Ga₃Sc₂AlN₆ (No. 157) by MACE-MPA-0 (machine-learned potential) -> bulk modulus 144 GPa